{"compound": "Zn3CdSSe2Te", "space_group": "P1", "method": "DFT (PBEsol)", "remark": "doubtful", "relative permittivity εr (electronic contribution, averaged over directions)": 7.736, "directionally averaged long-wavelength refractive index": 2.781}
{"compound": "ordered Ga0.5Al0.5N", "space_group": "Pmn2_1, no. 31", "system": "-4.5% biaxial strain in the (001) plane, other dimensions held", "method": "DFT (r2SCAN)", "mean nearest-neighbour distance [Å]": 1.838, "distance from gallium to the closest atom in its first coordination shell [Å]": 1.877, "longest Ga–neighbour distance in the first coordination sphere [Å]": 1.904}
{"compound": "TiWMoSi6", "space_group": "Fmm2", "method": "DFT (r2SCAN)", "E_f [eV atom⁻¹]": -0.39}
{"compound": "Au3In", "space_group": "Pmmn", "method": "r2SCAN+D3(BJ)-ATM", "mean density of states in a window of roughly ±0.2 eV centred on EF [states/eV per atom]": 0.289}
{"compound": "Sc2Se", "space_group": "P4/nmm, no. 129", "method": "DFT (PBEsol)", "lowest ω_opt(Γ) (< 0 if imaginary) [cm⁻¹]": 91.57}
{"compound": "ScVSi", "space_group": "P4/nmm, no. 129", "method": "hybrid DFT (HSE06)", "theoretical electronic band gap [eV]": 0.00}
{"compound": "Mg2Hg2ZnS5", "space_group": "I-4m2", "method": "DFT (r2SCAN)", "lowest ω_opt(Γ) (< 0 if imaginary) [cm⁻¹]": 24.79}
{"compound": "Sr6Ag3AlSn2", "space_group": "C2, no. 5", "method": "DFT (r2SCAN)", "atomic volume [Å^3/atom]": 33.2}